compound, symmetry, system, method, remark, result, experiment
TiAg2Al3, Pm, -, r2SCAN meta-GGA, -, E_f -0.1 eV atom⁻¹, -
Zr₄CN₃, R3̄m, "+1.5% shear, axes [0001] and [11̄00]", SCAN+rVV10, -, density of electronic states g(E) within roughly 0.2 eV on either side of the Fermi level 0.293 states/eV per atom, -
Ta₂Al₃Sn, Fmmm, -, DFT (PBEsol), without LO-TO splitting, maximum zone-center phonon frequency (no LO-TO splitting) 365 cm-1, -
Ge₂MnSe₄, R3̄m, under 3 GPa pressure, r2SCAN meta-GGA, -, net magnetic moment μ 0.5 μB/atom, -
cotunnite-type PbBr2, Pnma, at 6 GPa, DFT (PBEsol), -, K0 61 GPa, -
LaFe₂C₂, I4/mmm, +3% equibiaxial strain in (001), HSE06 hybrid DFT, -, atomic volume 13 Å³ per atom, -
Zr₂MoAu, P4/mmm, -, AM05, -, density of electronic states g(E) within roughly 0.2 eV on either side of the Fermi level 0.789 states/eV per atom; ⟨vF⟩ 3.975 10⁵ m/s, -
HfSnS₃Se, Pm, -, rVV10, -, atomic volume 24 Å³ per atom, -
HgIn2Se4, P-42m, -, HSE06 hybrid DFT, -, a-axis lattice constant 5.840 Å; lattice constant c 6.065 Å; calculated density 5.989 g cm⁻³; avg. NN distance rNN 2.619 Å; average nearest-neighbor distance around Se (CN = 3) 2.631 Å, "HgIn2Se4 (defect chalcopyrite, I-4): density 6.3 g/cm³"
Al₂Ga₃BP₆, Pmm2, -, GFN1-xTB (tight binding), -, K0 80 GPa, -
Sr₂Zn₃CdO₆, C2, -, HISS+SOC, -, me* 0.33 mₑ, -
LaMgPtGe₂, I4̄m2, -, DFT (PBEsol), -, resistivity–mean free path product in the basal plane 22.42 10⁻¹⁶ Ω m²; product of resistivity and electron mean free path along the c direction 26.27 10⁻¹⁶ Ω m²; Poisson's ratio νH in the Hill approximation 0.261; polycrystalline longitudinal sound velocity 4.575 km/s; aggregate shear-wave velocity VS 2.600 km/s; Debye characteristic temperature from elastic data 319.3 K, -
Ca₂PdIn, P4/mmm, -, r2SCAN meta-GGA, -, E_f -0.6 eV atom⁻¹, -
PbBiF₅, C2/c, -, r2SCAN meta-GGA, doubtful, hole effective mass (harmonic mean over directions) 0.666 mₑ, -
Mg₂Be₂SSe₃, P3m1, -, GW (G₀W₀@HSE06), -, calculated lowest direct bandgap 4.843 eV, -
GeVAsO₆, P312, -, PET-OMat-S (machine-learned potential), -, atomic volume 12 Å³ per atom, -